Calculated properties

Calculations on germanium replacing phosphorus (Ge_P) (site 1 of 2) in Ga4P2AsSb [P222_1, #17] (1 in 8) with DFT-r2SCAN (remark: doubtful) yield a net spin magnetisation per cell of 0.222 μB and a highest spin magnetic moment among all atomic sites of 0.048 μB.
With DFT-r2SCAN, we obtain for bismuth replacing tin (Bi_Sn) in SnCdCu2S2Se2 [Fmm2, #42] (1 in 4) (remark: doubtful: the moment doesn't fit the electron count, so bands are partly filled on this k-mesh) a net spin magnetisation per cell of 0.864 μB and a highest spin magnetic moment among all atomic sites of 0.088 μB.
With DFT-HSE06, we obtain for Be substituting for Ga in wurtzite GaN [P63mc] (1 in 18) (remark: doubtful: it includes the strain energy of another functional's geometry) a ΔE_sub of 1.80 eV.
With MS0, we obtain for a freestanding sheet of SnVS2Se2 [P2/m, #10] (2 layers) (remark: doubtful: the cells may differ in a second way, such as a distortion that only some of them made, so their differences needn't come from the stated change) a magnetic moment per atom of 0.14 Bohr magnetons per atom.
With r²SCAN+SOC, we obtain for chlorine replacing sulfur (Cl_S) in Zr2PS2 [R-3m, #166] (1 in 14) a DOS near EF (about ±0.4 eV) of 0.325 states/eV per atom.
Calculations on germanium replacing lead (Ge_Pb) in Pb3Th5 [P6_3/mcm, #193] (1 in 12) with DFT-PBEsol yield a ΔE_sub of -0.66 eV.
Calculations on a freestanding sheet of MoNb2Se6 [C2/m, #12] (1 layer) with DFT-r2SCAN yield a DOS near EF (about ±0.2 eV) of 0.319 states/eV per atom.
Calculations on Ti4NiBi2 [I4/mcm] with DFT-r2SCAN yield a mean atomic volume of 19.3 A^3/atom.
Calculations on Ga2Ir [P-62m, #189] with GAM (remark: doubtful: it includes the strain energy of another functional's geometry) yield a formation energy per atom of -0.48 eV/atom.
Calculations on the (11-20) surface of Ti2V4W3 [P-3m1] (8.7 Å film) with DFT-r2SCAN yield an average nearest-neighbor distance ⟨dNN⟩ of 2.558 Å, a film thickness measured between the outermost atomic centers of 6.611 Å and a minimum interatomic distance of 2.491 Å.
Calculations on CaK2Br4 [C2/m, #12] with DFT-HSE06 yield a computed bandgap energy of 5.38 eV.
Calculations on Mo6Nb [R-3, #148] with MACE-MPA-0 (machine-learned potential) yield a lowest Γ-point phonon frequency excluding acoustic modes (imaginary reported as negative) of 160.0 1/cm.